Simulation summary

crystal, case, theory, remark, result
Ru(dmpd)2 adsorbed on Ru(0001) precovered with 5.0 H per nm², "1.59 nm² cell, dmpd: 2,4-dimethylpentadienyl", rev-vdW-DF2, the search may have missed a lower arrangement of the layer, shortest bond from adsorbate C to surface Ru 2.22 Å; longest Ru-C bond length within the adsorbate 2.49 Å; longest C-C bond length within the adsorbate 1.51 Å; Ru-H bond length within the adsorbate 1.96 Å; C-H bond length within the adsorbate 1.15 Å
"tricarbonyl(2,3-dimethylbutadiene)ruthenium adsorbed on bare RuAl(110)", molecularly adsorbed at 1.00 per nm², rev-vdW-DF2, "at best metastable, as a reacted form is lower in r2SCAN+rVV10", shortest bond from adsorbate C to surface Ru 1.98 Å